Simulation summary

AlNi6Ga [P4/mmm] was studied in HSE06 hybrid DFT, where its density of states within about 0.2 eV of the Fermi level equals 0.219 states/eV per atom, its spin polarisation near the Fermi level equals 16.49 % and its largest spin moment on one atom equals 0.516 μB.
Ga2AlAs3 [Cmc2_1, No. 36] (-0.5% uniaxial strain along [100]) was studied in r2SCAN meta-GGA, where its volume equals 22.7 Å³/atom.
Within HSE06 hybrid DFT, Ga2AsTe [P6_3/mmc, No. 194] is found to have a volume of 21.7 Å³/atom.
Within SevenNet-0 (machine-learned potential), Sr2TeSeV4O16 [C2/m, No. 12] (at 3 GPa) is found to have a volume of 14.7 Å³/atom.
In2Al5As6Bi [R3m, No. 160] was studied in SCAN+rVV10, where its density of states within about 0.4 eV of the Fermi level equals 0.110 states/eV per atom.
Within OFR2, CuAgC4N6 [Amm2, No. 38] (+2% biaxial strain in the (001) plane) is found to have a computed band gap of 2.34 eV.
Within DFT (PBEsol), Mn4Co5 [I4/mmm, No. 139] (remark: without LO-TO splitting) is found to have a top optical phonon of 298 cm-1.
Within rVV10, C10H16N2S2 [P-1, No. 2] (at 1 GPa) is found to have a volume of 9.2 Å³/atom.
Within r2SCAN meta-GGA, BaIr [R-3m, No. 166] is found to have a volume of 37.8 Å³/atom.
Within HSE06 hybrid DFT, Al3B3N3SbP2 [P31m, No. 157] (+1.5% biaxial strain in the (0001) plane, other dimensions held) is found to have an onset of strong absorption (10 per μm) of 3.299 eV, a reflectance at 589 nm of 22.96 %, a refractive index at 589 nm of 2.840, an extinction coefficient at 589 nm of 0.041, a refractive index at 193 nm of 2.490 and an extinction coefficient at 193 nm of 1.647.
Sc2SbSe [Pmmn, No. 59] was studied in PET-OMAD-S (machine-learned potential), where its volume equals 22.6 Å³/atom.
Within HSE06 hybrid DFT, TaRu4Al3 [P4/mmm, No. 123] is found to have a bulk modulus of 245 GPa.
Sr3Ca3As4P2 [P-62m, No. 189] was studied in r2SCANh, where its computed smallest direct gap equals 1.807 eV.
HfTi4C5 [R-3m, No. 166] was studied in r2SCAN meta-GGA, where its lattice constant a equals 3.114 Å, its lattice constant c equals 38.02 Å, its density equals 6.709 g/cm³ and its mean distance to the nearest neighbour equals 2.192 Å.
Within DFT (PBEsol), La2Lu2SiGeO [Cmcm, No. 63] is found to have a computed band gap of 0.00 eV.
Within DFT (PBEsol), Nb3Ru3Ge2Si [P31m] is found to have an energy of formation of -0.56 eV/atom.
Within r2SCAN meta-GGA, Ag3TlGa2Te6 [I-4, No. 82] is found to have an energy of formation of -0.28 eV/atom.
Within MN12-SX, AgCu [P4/mmm] (-2% uniaxial strain along [100]) (remark: doubtful: the k-mesh, or the interpolation on it, may be too coarse) is found to have a density of states within about 0.2 eV of the Fermi level of 0.232 states/eV per atom.
Zr2MgN [Cmcm, No. 63] was studied in DFT (PBEsol), where its lowest optical phonon at the zone centre (negative if imaginary) equals 64.22 cm⁻¹.
KIBr2 [P6_3/mmc, No. 194] was studied in DFT (PBEsol), where its static permittivity equals 5.9.
TiPt [R-3m, No. 166] was studied in HSE06 hybrid DFT, where its density of states within about 0.2 eV of the Fermi level equals 0.799 states/eV per atom and its mean Fermi velocity equals 4.996 10⁵ m/s.
MoPF6 [R-3, No. 148] was studied in r2SCAN meta-GGA, where its density equals 3.764 g/cm³, its mean distance to the nearest neighbour equals 1.981 Å, its lattice constant a equals 5.099 Å, its lattice constant c equals 14.16 Å and its mean distance from the P site to its 6 nearest neighbours equals 1.969 Å.
Within AM05+SOC, Cu2GaMnSe4 [Aem2, No. 39] (remark: not the ground state) is found to have a density of states within about 0.4 eV of the Fermi level of 0.379 states/eV per atom and a largest spin moment on one atom of 3.912 μB.
KB6 [Pm-3m] was studied in DFT (PBEsol), where its bulk modulus equals 137 GPa.
C14 TiCr2 [P63/mmc] (-2% biaxial strain in the (0001) plane) was studied in HSE06 hybrid DFT, where its density of states within about 0.4 eV of the Fermi level equals 0.451 states/eV per atom, its energy relative to the unstrained cell equals 11.83 meV/atom and its mean in-plane stress, positive in tension equals -7.255 GPa.
Within PBEsol+DMFT, V2Ti2S5Se3 [Pm, No. 6] (on the lattice of V2Sn2S5Se3) is found to have a computed band gap of 0.00 eV.
UNiP2 [P4/nmm, No. 129] was studied in rMS-RPBEl, where its net moment equals 0.30 μB/atom.
Within DFT (PBEsol), K2Mg2SbBi [P4mm, No. 99] is found to have a volume of 32.1 Å³/atom.
Ti5Co2 [C2/c, No. 15] (+2% uniaxial strain along [010], other dimensions held) was studied in HSE12s, where its computed band gap equals 0.00 eV.
ScTlTe2O8 [P-3m1, No. 164] was studied in DFT (PBEsol) (remark: doubtful), where its mean electron mass equals 0.88 m_e.
Sr2LuFeO6 [Fm-3m, No. 225] was studied in DFT (PBEsol), where its bulk modulus equals 159 GPa.
Within PET-MAD-S 1.6 (machine-learned potential), ZnSiN2 [P-6m2, No. 187] (remark: doubtful: it includes the strain energy of another functional's geometry) is found to have an energy of formation of 0.32 eV/atom.